Simulation summary

According to HSE06, V3N (space group P-6m2, No. 187) (at the lattice parameters of Mn3N) has a DOS within ~0.2 eV of E_F of 0.712 states/eV per atom and an avg. Fermi velocity v_F of 3.270 10⁵ m/s.
According to PBEsol, Fe5Ge (space group P4/mmm, No. 123) (remark: doubtful: it relaxed to a cell whose proportions differ from the given one's by over 8%) has a DOS within ~0.2 eV of E_F of 0.980 states/eV per atom, a spin polarisation near the Fermi level of 19.48 %, a Voigt–Reuss–Hill shear modulus of 87.54 GPa, an E_VRH of 228.1 GPa, a stiffness matrix element C11 of 242.9 GPa and a stiffness matrix element C12 of 140.6 GPa.
At the LDA level, ordered Hf0.5Zr0.5SiAs (space group P4mm, No. 99) (at the lattice parameters of HfZrGe2As2) shows a DOS within ~0.2 eV of E_F of 0.377 states/eV per atom.
At the PBEsol level, Ti4MoSi3 (space group Cmmm, No. 65) (under 2 GPa pressure) shows a DOS within ~0.2 eV of E_F of 0.883 states/eV per atom.
According to LDA, Ti4HfSiN2 (space group P-6m2, No. 187) has a DOS within ~0.2 eV of E_F of 0.637 states/eV per atom.
According to PBEsol, LiYbAg2Sb2 (space group P-3m1, No. 164) (biaxial ε_∥ = +3%, (0001) plane) (remark: doubtful: the average over energy may be far from the value at the Fermi level itself, and can even change the other way) has a DOS within ~0.2 eV of E_F of 0.973 states/eV per atom.
At the PBEsol level, hcp Ru (space group P63/mmc) shows a DOS within ~0.2 eV of E_F of 0.772 states/eV per atom and an avg. Fermi velocity v_F of 6.925 10⁵ m/s.
At the LDA level, GaSn (space group P-6m2, No. 187) shows a DOS within ~0.2 eV of E_F of 0.481 states/eV per atom.
At the LDA level, platinum digermanide (space group Pnnm, No. 58) shows a DOS within ~0.2 eV of E_F of 0.365 states/eV per atom.
According to HSE06, Rh5Al3 (space group Cmmm, No. 65) (at the lattice parameters of Pd5Al3) has a DOS within ~0.2 eV of E_F of 0.427 states/eV per atom.
According to HSEsol, Sc4AuCu2Ga (space group R-3m, No. 166) has a DOS within ~0.2 eV of E_F of 0.525 states/eV per atom.
According to PBEsol+SOC, Fe2CrMn (space group Fm-3m, No. 225) (remark: doubtful) has a DOS within ~0.2 eV of E_F of 1.047 states/eV per atom, a maximum local spin moment of 2.465 μ_B and a highest atom-resolved orbital moment m_L in absolute value of 0.044 μ_B.
At the PBEsol level, UV2 (space group Fd-3m, No. 227) (ε_[001] = +1.5%, uniaxial) shows a DOS within ~0.2 eV of E_F of 1.953 states/eV per atom, a strain energy of 1.759 meV atom⁻¹ and an axial stress under uniaxial loading (tensile positive) of 2.419 GPa.
According to WC, MgScAl6 (space group P4/mmm, No. 123) (biaxial ε_∥ = -1%, (001) plane) has a DOS within ~0.2 eV of E_F of 0.385 states/eV per atom.
At the PBEsol level, Sr2Au6In (space group Fm-3m, No. 225) (remark: doubtful) shows a DOS within ~0.2 eV of E_F of 0.251 states/eV per atom.
At the rSCAN level, Hf5Zn3 (space group P4/mmm, No. 123) (biaxial ε_∥ = -3%, (001) plane) (remark: doubtful: the k-mesh, or the interpolation on it, may be too coarse) shows a DOS within ~0.2 eV of E_F of 0.575 states/eV per atom.
At the PBEsol level, Nb2NiBi (space group P21/m) shows a DOS within ~0.2 eV of E_F of 0.835 states/eV per atom.
At the BEEF-vdW level, Ti6Zn2C (space group Fm-3m, No. 225) shows a DOS within ~0.2 eV of E_F of 1.457 states/eV per atom.
According to PBEsol, Y3RuSn3Ge2 (space group P-62m, No. 189) has a DOS within ~0.2 eV of E_F of 0.539 states/eV per atom, a stiffness matrix element C11 of 90.46 GPa, a stiffness matrix element C12 of 104.7 GPa, a stiffness matrix element C13 of 57.41 GPa, a stiffness matrix element C33 of 158.9 GPa and a stiffness matrix element C44 of 39.59 GPa.
At the HSE06 level, DyFe3B2 (space group P6/mmm, No. 191) (remark: doubtful) shows a DOS within ~0.2 eV of E_F of 0.268 states/eV per atom.
According to LDA, Fe2CrCSn (space group P4/mmm, No. 123) has a DOS within ~0.2 eV of E_F of 0.883 states/eV per atom, a spin polarisation near the Fermi level of -32.93 % and a maximum local spin moment of 1.496 μ_B.
According to r2SCAN, HfCuPb (space group P63/mmc) (on the lattice of HfCuSn) has a DOS within ~0.2 eV of E_F of 0.311 states/eV per atom.
At the HSE06 level, Ni2Se (space group Cmcm, No. 63) (+2% strain along [001], no Poisson relaxation) shows a DOS within ~0.2 eV of E_F of 0.503 states/eV per atom.
According to r2SCAN, Ca5Au4In (space group P4/mmm, No. 123) has a DOS within ~0.2 eV of E_F of 0.605 states/eV per atom.
According to WC, Hf2CoIn (space group P4/mmm, No. 123) has a DOS within ~0.2 eV of E_F of 1.033 states/eV per atom, an avg. Fermi velocity v_F of 2.550 10⁵ m/s, a spin polarisation near the Fermi level of 1.62 % and a maximum local spin moment of 0.850 μ_B.
According to sX-LDA, full-Heusler YPd2Sb has a DOS within ~0.2 eV of E_F of 0.178 states/eV per atom and an avg. Fermi velocity v_F of 6.828 10⁵ m/s.
According to r2SCAN, ZnY2Pd3 (space group P4/mmm) (-2% biaxial strain in the (001) plane) (remark: doubtful: the k-mesh, or the interpolation on it, may be too coarse) has a DOS within ~0.2 eV of E_F of 0.498 states/eV per atom, a strain energy of 5.945 meV atom⁻¹ and a mean biaxial stress (tension positive) of -1.618 GPa.
According to r2SCAN+SOC, Mo3Au2 (space group I4/mmm, No. 139) (at the lattice parameters of Nb3Au2) has a DOS within ~0.2 eV of E_F of 0.627 states/eV per atom.
According to PBEsol, ScMnPt2 (space group P4/mmm, No. 123) (biaxial ε_∥ = -2.4%, (001) plane) has a DOS within ~0.2 eV of E_F of 0.464 states/eV per atom, an avg. Fermi velocity v_F of 4.222 10⁵ m/s, a spin polarisation near the Fermi level of -71.29 %, a maximum local spin moment of 3.482 μ_B, an orbital contribution to the magnetic moment of the most magnetic element of 0.043 μ_B and a mean biaxial stress (tension positive) of -6.447 GPa.
According to r2SCAN, Ta5Ag (space group C2/m, No. 12) has a DOS within ~0.2 eV of E_F of 0.786 states/eV per atom.
At the r2SCAN level, LaNiRhSn2 (space group P4/nmm, No. 129) shows a DOS within ~0.2 eV of E_F of 0.480 states/eV per atom.
At the PBEsol level, Rh3Ru5 (space group P2/m, No. 10) shows a DOS within ~0.2 eV of E_F of 0.973 states/eV per atom.